First-principles data

Calculations on CaRuO3 (Cmcm, #63) with DFT (r2SCAN) yield an elastic constant (C44) of 77.7 GPa, an elastic constant (C55) of 73.6 GPa and an elastic constant (C66) of 105 GPa.

With r²SCAN+rVV10, we obtain for KTl2VSe4 (I-42m, #121) an elastic constant (C11) of 56.4 GPa, an elastic constant (C12) of 12.3 GPa, an elastic constant (C13) of 11.7 GPa, an elastic constant (C33) of 40.5 GPa, an elastic constant (C44) of 3.6 GPa and an elastic constant (C66) of 3.0 GPa.

With r²SCAN+rVV10, we obtain for ZnMnTeSe (R3m) an elastic constant (C11) of 86.5 GPa, an elastic constant (C12) of 41.0 GPa, an elastic constant (C13) of 34.4 GPa, an elastic constant (C33) of 84.0 GPa, an elastic constant (C44) of 15.9 GPa and an elastic constant (C14) of -6.6 GPa.

With DFT (r2SCAN), we obtain for Heusler DyAg2In an elastic constant (C11) of 105 GPa, an elastic constant (C12) of 79.3 GPa and an elastic constant (C44) of 47.4 GPa.

With r²SCAN+U, we obtain for La2FeGaO6 (P2_1/c, #14) an elastic constant (C44) of 99.8 GPa, an elastic constant (C55) of 98.1 GPa, an elastic constant (C66) of 76.5 GPa, an elastic constant (C15) of 0.6 GPa, an elastic constant (C25) of 2.5 GPa and an elastic constant (C35) of -3.8 GPa.

Calculations on BaSm2NiO5 (Immm, #71) with r²SCAN+U yield an elastic constant (C44) of 53.3 GPa, an elastic constant (C55) of 90.3 GPa and an elastic constant (C66) of 41.3 GPa.

Calculations on monoclinic Sr2SiO4 with DFT (r2SCAN) yield an elastic constant (C46) of -4.7 GPa.

Calculations on Rb4BeO3 (P-1, #2) with DFT (r2SCAN) yield an elastic constant (C44) of 13.6 GPa, an elastic constant (C55) of 9.2 GPa, an elastic constant (C66) of 16.2 GPa, an elastic constant (C14) of -4.4 GPa, an elastic constant (C15) of -1.9 GPa and an elastic constant (C16) of -1.1 GPa.

With r²SCAN+rVV10, we obtain for C12H24N2O2 (P2_1/c, #14) an elastic constant (C11) of 34.5 GPa, an elastic constant (C12) of 4.7 GPa, an elastic constant (C13) of 19.1 GPa, an elastic constant (C22) of 17.0 GPa, an elastic constant (C23) of 10.3 GPa and an elastic constant (C33) of 28.3 GPa.

With DFT (r2SCAN), we obtain for Zr5CS5 (C2/m) an elastic constant (C44) of 47.8 GPa, an elastic constant (C55) of 82.6 GPa, an elastic constant (C66) of 50.0 GPa, an elastic constant (C15) of -29.9 GPa, an elastic constant (C25) of 1.9 GPa and an elastic constant (C35) of 15.3 GPa.

With DFT (r2SCAN), we obtain for AgGa4Al3 (C2/m, #12) an elastic constant (C44) of 21.7 GPa, an elastic constant (C55) of 7.0 GPa, an elastic constant (C66) of 28.8 GPa, an elastic constant (C15) of -11.3 GPa, an elastic constant (C25) of -18.4 GPa and an elastic constant (C35) of -7.7 GPa.

Calculations on Na2Mn(SO4)2 (C2/c, #15) with r²SCAN+U yield an elastic constant (C46) of -5.2 GPa.

Calculations on Bi2MnPtO8 (Cmmm) with DFT (r2SCAN) yield an elastic constant (C44) of 55.6 GPa, an elastic constant (C55) of 93.8 GPa and an elastic constant (C66) of 23.5 GPa.

With DFT (r2SCAN), we obtain for WPt12In3 (P4/mmm, #123) an elastic constant (C11) of 315 GPa, an elastic constant (C12) of 192 GPa, an elastic constant (C13) of 188 GPa, an elastic constant (C33) of 304 GPa, an elastic constant (C44) of 92.2 GPa and an elastic constant (C66) of 99.0 GPa.

Calculations on CuMgScSe3 (Cmcm, #63) with DFT (r2SCAN) yield an elastic constant (C11) of 147 GPa, an elastic constant (C12) of 34.3 GPa, an elastic constant (C13) of 26.7 GPa, an elastic constant (C22) of 110 GPa, an elastic constant (C23) of 38.0 GPa and an elastic constant (C33) of 97.4 GPa.

With DFT (r2SCAN), we obtain for BaGeO3 (C2/c) an elastic constant (C44) of 45.2 GPa, an elastic constant (C55) of 24.4 GPa, an elastic constant (C66) of 25.4 GPa, an elastic constant (C15) of -3.8 GPa, an elastic constant (C25) of -4.1 GPa and an elastic constant (C35) of 18.1 GPa.

With DFT (r2SCAN), we obtain for sanguite (KCuCl3) (P21/c) an elastic constant (C46) of 3.7 GPa.

With DFT (r2SCAN), we obtain for Hf2IrGe2 (P4/mbm) an elastic constant (C11) of 309 GPa, an elastic constant (C12) of 132 GPa, an elastic constant (C13) of 131 GPa, an elastic constant (C33) of 232 GPa, an elastic constant (C44) of 101 GPa and an elastic constant (C66) of 117 GPa.

With DFT (r2SCAN), we obtain for Ru2ZnB (Cmcm) an elastic constant (C11) of 387 GPa, an elastic constant (C12) of 172 GPa, an elastic constant (C13) of 164 GPa, an elastic constant (C22) of 312 GPa, an elastic constant (C23) of 185 GPa and an elastic constant (C33) of 444 GPa.

Calculations on C10H6N6O3 (P-1, #2) with r²SCAN+rVV10 yield an elastic constant (C44) of 7.9 GPa, an elastic constant (C55) of 3.4 GPa, an elastic constant (C66) of 7.4 GPa, an elastic constant (C14) of 0.2 GPa, an elastic constant (C15) of -0.2 GPa and an elastic constant (C16) of 3.2 GPa.

Calculations on Ir3In2S2 (R-3m, #166) with DFT (r2SCAN) yield an elastic constant (C11) of 249 GPa, an elastic constant (C12) of 98.4 GPa, an elastic constant (C13) of 73.4 GPa, an elastic constant (C33) of 196 GPa, an elastic constant (C44) of 52.6 GPa and an elastic constant (C14) of -7.2 GPa.

With r²SCAN+U, we obtain for Ca2MoF8 (C2/m) an elastic constant (C44) of 28.7 GPa, an elastic constant (C55) of 19.1 GPa, an elastic constant (C66) of 15.0 GPa, an elastic constant (C15) of -21.2 GPa, an elastic constant (C25) of -7.8 GPa and an elastic constant (C35) of -10.3 GPa.

With DFT (r2SCAN), we obtain for V3ZnC2 (P63/mmc) an elastic constant (C11) of 416 GPa, an elastic constant (C12) of 92.2 GPa, an elastic constant (C13) of 114 GPa, an elastic constant (C33) of 297 GPa and an elastic constant (C44) of 128 GPa.

With DFT (r2SCAN), we obtain for Cu6InGe (Pmm2, #25) an elastic constant (C11) of 221 GPa, an elastic constant (C12) of 107 GPa, an elastic constant (C13) of 100 GPa, an elastic constant (C22) of 167 GPa, an elastic constant (C23) of 112 GPa and an elastic constant (C33) of 186 GPa.